When substitutional Si on the Al site in aluminum nitride (AlN) (charge -1, Cs symmetry) is calculated with HSE06 at r2SCAN's lattice, the mean distance from Si to 3 N neighbours (for the defect's Si) is 1.803 Å.